Calculated properties

(111) cubic EuF2 surface, thickness t = 13.3 Å | DFT (PBEsol) | mean distance to the nearest neighbour: 2.464 Å | distance between the film's outermost nuclei: 11.50 Å | shortest distance between two atoms: 2.452 Å
(10-10) Ti3Ta3Ru4Cu2 surface in P-3m1, No. 164, thickness t = 11.4 Å | DFT (PBE) | mean distance to the nearest neighbour: 2.588 Å | distance between the film's outermost nuclei: 10.06 Å | shortest distance between two atoms: 2.480 Å
(10-10) TiTaC2 surface in R-3m, No. 166, thickness t = 3.6 Å | DFT (PBEsol) | mean distance to the nearest neighbour: 2.057 Å | distance between the film's outermost nuclei: 2.304 Å | shortest distance between two atoms: 2.041 Å
NiSe in P4/nmm, No. 129, freestanding sheet, layer number N = 1 | PBE+D3(BJ) (remark: doubtful) | mean distance to the nearest neighbour: 2.332 Å | height between the outermost atoms: 2.695 Å | lattice constant a: 3.807 Å
LiSbO2 in P4mm, No. 99, freestanding sheet, 3 layers thick | rev-vdW-DF2 | mean distance to the nearest neighbour: 1.994 Å | height between the outermost atoms: 10.05 Å | mean spacing of the layers: 4.285 Å
Ga6P5As in C2, (100) surface, 17.6 Å film | DFT (PBE) | mean distance to the nearest neighbour: 2.379 Å | distance between the film's outermost nuclei: 16.12 Å | shortest distance between two atoms: 2.349 Å
(001) Sn4Ge3 surface in C2/m, No. 12, thickness t = 6.2 Å | DFT (PBE) | mean distance to the nearest neighbour: 2.852 Å | distance between the film's outermost nuclei: 3.781 Å | shortest distance between two atoms: 2.816 Å
(11-20) CuPt-ordered Ga2PAs surface in R3m, No. 160, thickness t = 4.0 Å | DFT (PBE) | mean distance to the nearest neighbour: 2.356 Å | distance between the film's outermost nuclei: 2.871 Å | shortest distance between two atoms: 2.309 Å
(11-20) Cd2SSe surface in R-3m, No. 166, thickness t = 7.9 Å | DFT (PBE) | mean distance to the nearest neighbour: 2.595 Å | distance between the film's outermost nuclei: 6.502 Å | shortest distance between two atoms: 2.555 Å
(11-20) CoAg surface in R-3m, No. 166, thickness t = 4.1 Å | DFT (PBE) | mean distance to the nearest neighbour: 2.500 Å | distance between the film's outermost nuclei: 2.929 Å | shortest distance between two atoms: 2.125 Å
(11-20) LaYSb2 surface in R-3m, No. 166, thickness t = 4.5 Å | DFT (PBE) | mean distance to the nearest neighbour: 3.009 Å | distance between the film's outermost nuclei: 2.489 Å | shortest distance between two atoms: 2.977 Å
NbWCr2N2 in P4mm, (110) surface, 8.5 Å film | DFT (PBE) (remark: doubtful) | mean distance to the nearest neighbour: 2.029 Å | distance between the film's outermost nuclei: 6.901 Å | shortest distance between two atoms: 1.950 Å
NiCu5 in C2/m, (010) surface, 15.1 Å film | DFT (PBEsol) | mean distance to the nearest neighbour: 2.477 Å | distance between the film's outermost nuclei: 13.70 Å | shortest distance between two atoms: 2.439 Å
(001) baddeleyite-type NbNO surface in P2_1/c, No. 14, thickness t = 5.1 Å | DFT (PBEsol) | mean distance to the nearest neighbour: 1.907 Å | distance between the film's outermost nuclei: 4.574 Å | shortest distance between two atoms: 1.882 Å
CuPt-ordered InGaSb2 in R3m, (11-20) surface, 4.4 Å film | DFT-LDA | mean distance to the nearest neighbour: 2.633 Å | distance between the film's outermost nuclei: 3.009 Å | shortest distance between two atoms: 2.581 Å
(11-20) Sn2GePb surface in P3m1, No. 156, thickness t = 6.7 Å | DFT (PBEsol) | mean distance to the nearest neighbour: 2.752 Å | distance between the film's outermost nuclei: 5.440 Å | shortest distance between two atoms: 2.682 Å
HgZnSeTe in P3m1, (11-20) surface, 8.5 Å film | DFT (r2SCAN) | mean distance to the nearest neighbour: 2.541 Å | distance between the film's outermost nuclei: 7.512 Å | shortest distance between two atoms: 2.403 Å
(110) SnGeO4 surface in I4_1md, No. 109, thickness t = 9.2 Å | DFT (PBEsol) | mean distance to the nearest neighbour: 1.901 Å | distance between the film's outermost nuclei: 8.977 Å | shortest distance between two atoms: 1.823 Å
PtCuSn2, (10-10) film, about 11 Å thick, with Pb for the outermost Sn | DFT-LDA | mean distance to the nearest neighbour: 2.621 Å | height between the outermost atoms: 9.461 Å | distance from a replaced site to the nearest atom of the rest of the film: 2.733 Å
(100) W3GeSi5 surface in Fmm2, No. 42, thickness t = 9.1 Å | DFT (PBEsol) | mean distance to the nearest neighbour: 2.525 Å | distance between the film's outermost nuclei: 7.319 Å | shortest distance between two atoms: 2.491 Å
TeO2, (001) slab, approx. thickness 9 Å, Si instead of the outermost Te | DFT (PBEsol) | mean distance to the nearest neighbour: 1.724 Å | height between the outermost atoms: 6.803 Å | distance from a replaced site to the nearest atom of the rest of the film: 1.612 Å
(010) CoB surface in Pnma, No. 62, thickness t = 4.6 Å | DFT (PBEsol) | mean distance to the nearest neighbour: 1.935 Å | distance between the film's outermost nuclei: 2.958 Å | shortest distance between two atoms: 1.833 Å
Pt2Al3, (10-10) slab, approx. thickness 11 Å, Ti instead of the outermost Al | DFT (PBEsol) | mean distance to the nearest neighbour: 2.493 Å | height between the outermost atoms: 9.565 Å | distance from a replaced site to the nearest atom of the rest of the film: 2.469 Å
(11-20) Mo2N surface in R-3m, No. 166, thickness t = 7.2 Å | DFT (PBEsol) | mean distance to the nearest neighbour: 2.040 Å | distance between the film's outermost nuclei: 6.195 Å | shortest distance between two atoms: 1.941 Å
NbSnS2Se2 in Cm, No. 8, freestanding sheet, 2 layers thick | PBE+D3(BJ) | mean distance to the nearest neighbour: 2.528 Å | height between the outermost atoms: 8.958 Å | mean spacing of the layers: 5.786 Å
RhPtO4 in Cmmm, (010) surface, 6.4 Å film | DFT (PBEsol) | mean distance to the nearest neighbour: 1.957 Å | distance between the film's outermost nuclei: 5.732 Å | shortest distance between two atoms: 1.917 Å
(010) AuAlC2N4 surface in C2/m, No. 12, thickness t = 4.8 Å | DFT (PBE) | mean distance to the nearest neighbour: 1.417 Å | distance between the film's outermost nuclei: 4.123 Å | shortest distance between two atoms: 1.176 Å
(010) SnGeSeTe surface in R3m, No. 160, thickness t = 4.2 Å | DFT (PBEsol) | mean distance to the nearest neighbour: 2.657 Å | distance between the film's outermost nuclei: 2.099 Å | shortest distance between two atoms: 2.552 Å
(11-20) Cd2Hg2S3Se surface in P3m1, No. 156, thickness t = 8.5 Å | DFT (PBE) | mean distance to the nearest neighbour: 2.529 Å | distance between the film's outermost nuclei: 7.005 Å | shortest distance between two atoms: 2.475 Å
Ga in Cmce, (010) surface, 11.6 Å film | DFT (PBE) | mean distance to the nearest neighbour: 2.648 Å | distance between the film's outermost nuclei: 9.654 Å | shortest distance between two atoms: 2.598 Å
(101) Mg2Zn surface in I4/mmm, No. 139, thickness t = 9.3 Å | DFT (PBE) | mean distance to the nearest neighbour: 2.856 Å | distance between the film's outermost nuclei: 8.326 Å | shortest distance between two atoms: 2.834 Å
(010) Sn2Ge3S2Te3 surface in Cm, No. 8, thickness t = 4.1 Å | DFT (PBEsol) | mean distance to the nearest neighbour: 2.635 Å | distance between the film's outermost nuclei: 2.343 Å | shortest distance between two atoms: 2.380 Å